Simulation summary

MgBe4TeSe4 (I-4) / r²SCAN+rVV10 / calculated energy band gap 2.96 eV
CsGa5Te8 (I-4m2), temperature: 300 / Boltzmann equation in r²SCAN+rVV10 / r2SCAN BTE lattice thermal conductivity at 300 K, averaged over x, y and z 1.42 W/m-K / lattice thermal conductivity along the least conductive direction at 300 K (BTE, r2SCAN) 1.25 W/m-K / ratio of κL in the most conductive direction to that in the least conductive at 300 K (Boltzmann transport, r²SCAN) 1.40 / mean fractional phonon linewidth at T = 300 K from r²SCAN Boltzmann transport calculations 1.14 % / off-diagonal share of the lattice thermal conductivity at 300 K from r2SCAN Boltzmann transport 7.28 %
CaS2Sn2 (#164), wavelength: 980, thickness: 1500, diameter: 20, bias: 2, gap: HSE06, bands: hse06 / a photodiode's simulation (drift-diffusion, with HSE06's gap and carriers and r²SCAN+rVV10's spectrum) / bandwidth (BW) as a photodiode 21.59 GHz / QE at 980 nm 100 % / bandwidth-efficiency product 21.59 GHz / saturation photocurrent density 1259.3 A/cm²
Be3MnNi4 (#123) / r²SCAN / site magnetic moment (max.) 3.59 μB / saturation magnetisation μ_0M_s 0.00 T / absolute value of the spin polarization at EF 0.00 % / lowest energy among non-FM spin configurations, referenced to FM -222 meV per magnetic atom